formula & space group & case & theory & result \\
\hline
CaPd$_{2}$Bi$_{3}$ & Pmc2$_{1}$, No. 26 & - & r2SCAN+rVV10 & mean Bader charge (Ca) 1.38 e; mean Bader charge (Pd) -0.74 e; mean Bader charge (Bi) 0.03 e \\
PdAg6Au2 & C2/m & - & r2SCAN & colour CIELAB (L*) 87; colour CIELAB (a*) 0.00; colour CIELAB (b*) 10; colour CIELAB (C*) 10 \\
Y$_{3}$SnS$_{2}$ & P-3m1, No. 164 & - & r2SCAN & states at Fermi level with spin-orbit coupling 0.60 per eV per atom \\
BaLaCoO$_{4}$ & Cm, No. 8 & - & r2SCAN+U & electrons per atom (filled shells, Co 3d) 7.0; band centre from the Fermi level (filled shells, Co 3d) -3.71 eV; electrons per atom (filled shells, O 2p) 5.0; band centre from the Fermi level (filled shells, O 2p) -2.66 eV \\
YFe$_{4}$As$_{2}$ & P4$_{2}$/mnm, No. 136 & - & r2SCAN & states at the Fermi level 0.43 per eV per atom \\
Y$_{4}$NiAu$_{3}$ & Pmm2, No. 25 & - & r2SCAN & absorption of a small sphere in water (400 to 700 nm) 27 μm²/μm³; absorption of a small sphere in water (700 to 1350 nm) 6.0 μm²/μm³ \\
HfCo4Ir & F-43m & - & r2SCAN & field gradient Vzz (Hf) 0.00 ×10²¹ V/m²; field gradient Vzz (Co) -3.63 ×10²¹ V/m²; field gradient's asymmetry (Co) 0.00; quadrupole coupling size (Co) 36.8 MHz; highest NQR line (Co) 7.89 MHz; field gradient Vzz (Ir) 0.00 ×10²¹ V/m² \\
La$_{3}$Pd$_{3}$Al$_{8}$ & C2/m, No. 12 & - & r2SCAN & elastic constant (C46) -6.8 GPa \\
Ca$_{2}$YAg$_{3}$ & P4/mmm, No. 123 & - & r2SCAN & absorption of a small sphere in water (400 to 700 nm) 44 μm²/μm³; absorption of a small sphere in water (700 to 1350 nm) 6.4 μm²/μm³ \\
ordered MnIn$_{0.5}$Ga$_{0.5}$O$_{3}$ & R3, No. 146 & - & r2SCAN+U & hole mass (in the ab plane) 1.4 m_e; hole mass (along c) 1.6 m_e \\
CaAu$_{3}$Sn & P4/nmm, No. 129 & - & r2SCAN & interband ε2 (3 eV) 7.1; interband ε2 (5 eV) 5.4 \\
Cu3Al2(SeO3)6 & P21/c & - & r2SCAN+U & mean Bader basin volume (Cu) 10.3 Å³; mean Bader basin volume (Al) 3.3 Å³; mean Bader basin volume (Se) 14.6 Å³; mean Bader basin volume (O) 13.7 Å³ \\
Li$_{3}$Rh$_{2}$PaS$_{6}$ & C2/m, No. 12 & - & HSE06 & sizes of the largest moments within atomic spheres (Rh) 0.59 μB; sizes of the largest moments within atomic spheres (Pa) 0.40 μB \\
Ba$_{3}$Ta$_{2}$S$_{8}$ & P2/m, No. 10 & - & r2SCAN+rVV10 & mean Bader basin volume (Ba) 26.2 Å³; mean Bader basin volume (Ta) 11.8 Å³; mean Bader basin volume (S) 27.8 Å³ \\
Ag$_{2}$Zn$_{2}$Al & C2/c, No. 15 & - & r2SCAN & field gradient Vzz (Ag) -0.92 ×10²¹ V/m²; field gradient's asymmetry (Ag) 0.63; field gradient Vzz (Zn) 0.91 ×10²¹ V/m²; field gradient's asymmetry (Zn) 0.99; quadrupole coupling size (Zn) 2.69 MHz; highest NQR line (Zn) 0.712 MHz \\
Ni$_{8}$Rh$_{2}$Ge & C2/m, No. 12 & - & r2SCAN & electrons per atom (filled shells, Ni 3d) 8.8; band centre from the Fermi level (filled shells, Ni 3d) -2.18 eV; electrons per atom (filled shells, Rh 4d) 8.3; band centre from the Fermi level (filled shells, Rh 4d) -3.16 eV; electrons per atom (filled shells, Ge 4s) 1.5; band centre from the Fermi level (filled shells, Ge 4s) -10.05 eV \\
CaSbTe2 & P4/mmm & - & r2SCAN+rVV10 & electrons per atom (filled shells, Te 5p) 4.7; band centre from the Fermi level (filled shells, Te 5p) -3.23 eV \\
Hf$_{2}$V$_{3}$Ga & R-3m, No. 166 & - & r2SCAN & nearest neighbours (V–V) 2.59 Å; nearest neighbours (V–Ga) 2.63 Å; nearest neighbours (Hf–Ga) 3.04 Å \\
Ba6SnNb4O18 & R-3m & - & r2SCAN & electron mass (in the ab plane) 1.9 m_e; electron mass (along c) 22 m_e \\
AmMoO$_{4}$Br & P-1, No. 2 & - & r2SCAN & computed least direct gap 0.59 eV; computed band gap with spin-orbit coupling 0.40 eV \\
Zr$_{3}$Ru$_{2}$Ga$_{4}$ & C2/m, No. 12 & - & r2SCAN & reflectance (450 nm) 50 %; reflectance (550 nm) 52 %; reflectance (633 nm) 54 %; reflectance (650 nm) 54 % \\
Sr$_{3}$YTi$_{2}$O$_{9}$ & P-3m1, No. 164 & - & r2SCAN & states at the Fermi level per eV per atom of its element (Sr 4d) 0.032; states at the Fermi level per eV per atom of its element (Y 4d) 0.007; states at the Fermi level per eV per atom of its element (Ti 3d) 0.003; states at the Fermi level per eV per atom of its element (O 2p) 0.48 \\
LiCeBr$_{5}$ & C2/c, No. 15 & - & r2SCAN+rVV10 & mean Bader charge (Li) 0.90 e; mean Bader charge (Ce) 2.06 e; mean Bader charge (Br) -0.59 e \\
Hf6CuGa2 & P-62m & - & r2SCAN & states at Fermi level with spin-orbit coupling 0.73 per eV per atom \\
Rh$_{2}$TeSeBr$_{2}$ & Cm, No. 8 & - & r2SCAN+rVV10 & hole mass (at 12° from a) 0.80 m_e; hole mass (along b) 2.1 m_e; hole mass (at 12° from the normal to the ab plane) 2.5 m_e \\
Ba$_{2}$InSb$_{2}$ & Cmc2$_{1}$, No. 36 & - & HSE06 & computed band gap 0.00 eV \\
Ti$_{10}$Sb$_{6}$P & P-31m, No. 162 & 121Sb Mössbauer resonance & r2SCAN & isomer shift against InSb (Sb) 1.97 mm/s; quadrupole coupling (Sb) 5.03 mm/s; field gradient Vzz (Sb) 11.5 ×10²¹ V/m²; field gradient's asymmetry (Sb) 0.98 \\
Cu$_{3}$FeS$_{4}$ & I-42m, No. 121 & - & r2SCAN & net magnetic moment 0.38 μB per atom \\
Ir$_{2}$VIn & P4/mmm, No. 123 & - & r2SCAN & formation energy -0.41 eV per atom \\
C13H14O3 & P-1 & - & r2SCAN+rVV10 & elastic constant (C11) 16.7 GPa; elastic constant (C12) 9.2 GPa; elastic constant (C13) 8.9 GPa; elastic constant (C22) 17.6 GPa; elastic constant (C23) 9.3 GPa; elastic constant (C33) 18.3 GPa \\
Ba$_{2}$SrBiO$_{6}$ & P2$_{1}$/c, No. 14 & - & r2SCAN & plasma frequency 0.59 eV; rms Fermi velocity 0.85 ×10⁵ m/s; resistivity times mean free path 127 ×10⁻¹⁶ Ω m²; lowest plasma frequency 0.53 eV; highest plasma frequency 0.69 eV; resistivity times mean free path along best axis 100 ×10⁻¹⁶ Ω m² \\
B2 ScRu & - & - & r2SCAN & plasma frequency 7.64 eV; rms Fermi velocity 7.01 ×10⁵ m/s; resistivity times mean free path 6.48 ×10⁻¹⁶ Ω m² \\